Computed values

Within LAK on r2SCAN geometries, an O atom (bonded to 2 In and 2 Zn; 3.36 Å from the defect) at an O vacancy (charge 0; the missing O was bonded to 3 In; nearest metals In at 1.3 Å, In at 1.9 Å, In at 2.6 Å, In at 3.6 Å and Zn at 3.8 Å) in a-InGaZnO (In:Ga:Zn = 3:1:2) (remark: such values missed their lab check; a learned potential made the glass) is found to have a ¹⁷O quadrupole coupling C_Q (eQV_zz/h) of 1.83 MHz.
The reaction Ni(NH3)2* + 2 Cl* → Ni vacancy + NiCl2(NH3)2(g) at a top Ni atom (originally bonded to 5 Cl) on NiCl2(10-14) (1.44 nm² cell) was studied in rev-vdW-DF2//r2SCAN+rVV10 (remark: not checked against measurements; another spin state is close in energy), where its desorption energy of the volatile etch product equals 1.95 eV.
the aqueous cleavage of the Ga-O bond of [Ga(OH)3-OSi(OH)3]⁻ (a cluster model of a silicate of Ga) by HF2⁻ (3 further explicit waters, etchant at 1 mol/L, a path on which the metal first binds the new group) was studied in B3LYP-D4/C-PCM (remark: this method missed its lab check; continuum solvation is poor at so high a charge; the metal has fewer neighbors than in many solids, so may react far more easily than its film; the metal may hold too few waters; ωB97M-V's barriers on metals are below measured ones; forms with a further bridge, which can be much lower, were left out), where its Gibbs energy change at 25 °C on going from the structure at the foot of the ωB97M-V barrier to the one at its top equals 45.2 kJ mol⁻¹.
Within DD-r2SCAN, Si on N's site in wurtzite GaN (P63mc) (net spin 1 μB at charge +2 and 2 μB at charge +1, in a metastable form at charge +1) (remark: it has rearranged away from the named sites; one charge is never the lowest (negative U); the same atoms are lower as another defect) is found to have a mass-weighted displacement ΔQ between charge states +2 and +1 of 3.18 amu^½ Å and a largest atomic displacement between the +2 and +1 charge states of 0.33 angstrom.